formula & symmetry & case & method & remark & result \\
\hline
Al1 O1 & Immm, no. 71 & - & PBEsol & - & static dielectric constant κ 9.6 \\
C4 Nb2 V1 W1 & Pmm2, no. 25 & - & SevenNet-l3i5 (machine-learned potential) & - & V/N 10.7 Å³/atom \\
MnCr2Se4 & P-1 & -3% biaxial strain in the (001) plane, other dimensions held & PBEsol+DMFT & - & calculated band gap 0.00 eV \\
B2PAs & P-4m2 & - & HSE06 & - & calculated band gap 1.81 eV \\
Ni1 Pd2 Zn1 & Fm-3m, no. 225 & - & PBEsol & - & bulk modulus B 186 GPa \\
B2 Ca1 O6 Ti1 & R-3c, no. 167 & in the CaB2HfO6 lattice & r2SCAN+rVV10 & - & calculated band gap 3.41 eV \\
Mg4PbSiO8 & P3m1 & - & PET-OMAD-S+D3(BJ) (machine-learned potential) & doubtful: the cell is unstable against strain in DFT & G_Hill 43.53 GPa; VRH-averaged elastic modulus E 115.4 GPa; elastic stiffness constant C11 151.4 GPa; elastic stiffness constant C12 83.33 GPa; elastic stiffness constant C13 62.97 GPa; elastic stiffness constant C33 295.5 GPa \\
ilmenite-type CaPbO3 & - & - & HSE06 & - & V/N 14.4 Å³/atom \\
Ir1 Ti2 V2 & I4/mmm, no. 139 & - & MACE-MPA-0 (machine-learned potential) & - & V/N 14.6 Å³/atom \\
Cu1 P1 Se1 & Pmn21, no. 31 & - & r2SCAN-L & - & near-Fermi-level density of states (DOS, window half-width ≈ 0.2 eV) 0.417 states/eV per atom \\
C1 Ge2 Pb2 Sn1 & I-4m2, no. 119 & - & optB88-vdW & - & calculated band gap 0.00 eV \\
Hg1 S2 Zn1 & Cm, no. 8 & - & r2SCAN+rVV10 & - & formation energy from the elements -0.63 eV atom⁻¹ \\
CuAg2SnTe4 & I-42m & - & SevenNet-l3i5 (machine-learned potential) & - & G_Hill 11.33 GPa; VRH-averaged elastic modulus E 30.95 GPa; elastic stiffness constant C11 45.41 GPa; elastic stiffness constant C12 34.25 GPa; elastic stiffness constant C13 34.26 GPa; elastic stiffness constant C33 49.76 GPa \\
MgPbCdO2ICl & Cm & - & r2SCAN & - & lowest Γ-point phonon frequency excluding acoustic modes (imaginary reported as negative) 42.74 cm⁻¹; direction-averaged optical dielectric constant 4.521; isotropically averaged refractive index n(λ → ∞) 2.126 \\
rutile MoO2 & P42/mnm & - & PBEsol & - & near-Fermi-level density of states (DOS, window half-width ≈ 0.2 eV) 0.546 states/eV per atom; spin polarisation in the vicinity of the Fermi level 36.64 %; largest atomic spin magnetic moment 1.197 Bohr magnetons \\
Al2 Au3 Mg4 Pd1 & C2, no. 5 & - & LAK & doubtful: it includes the strain energy of another functional's geometry & formation energy from the elements -0.43 eV atom⁻¹ \\